Q: What does r2SCAN+rVV10 give for CuSO4·5H2O (space group #2)?
A: The magnetic moment is 0.05 μ_B/atom.

Task: estimate the r2SCAN+U+rVV10 result for MoOBr3 (space group #14).
Answer: magnetic moment 0.00 μ_B/atom

Q: What does r2SCAN give for MnNi9Zn2 (space group #123)?
A: The magnetic moment is 0.66 μ_B/atom.

Q: What does r2SCAN+rVV10 give for C22H28N2NiO10 (space group #2)?
A: The magnetic moment is 0.03 μ_B/atom.

Q: What does r2SCAN+U give for NaSr3CoO6 (space group R-3c)?
A: The magnetic moment is 0.00 μ_B/atom.

Task: estimate the r2SCAN+U result for Li3Ni2CoO6 (space group #12).
Answer: magnetic moment 0.00 μ_B/atom

Task: estimate the r2SCAN result for CrFe3As4 (space group #6).
Answer: magnetic moment 0.00 μ_B/atom

Q: What does r2SCAN+U give for Li3CoCr3O8 (space group #166)?
A: The magnetic moment is 0.00 μ_B/atom.

Task: estimate the r2SCAN+U+rVV10 result for Mn2GeCl6 (space group C2/m).
Answer: magnetic moment 0.00 μ_B/atom

Q: What does r2SCAN+rVV10 give for Rb2Pa2S5 (space group Cmce)?
A: The magnetic moment is 0.22 μ_B/atom.

Q: What does r2SCAN give for Ti2V3Al2 (space group #12)?
A: The magnetic moment is 0.00 μ_B/atom.

Q: What does r2SCAN give for LaCeO2Se (space group #156)?
A: The magnetic moment is 0.20 μ_B/atom.